Calculated properties

Calculations on BaMnGe (P4/nmm) (-0.8% biaxial strain parallel to (001)) with PBE yield a net magnetic moment μ of 0.00 μB/atom.

With PBE, we obtain for MnFeNi₂ (C2/m) (uniaxial strain ∥ [100]: +2%) (remark: not the ground state) a net magnetic moment μ of 1.40 μB/atom.